DFT results

Within SG4, Sn3GeSe4 [P4/mmm] is found to have a volume per atom of 25 A^3/atom.
Within PET-MAD-S 1.6+D3(BJ) (machine-learned potential), MgZn4CdHg4Se4Te6 [P1] is found to have a volume per atom of 29 A^3/atom.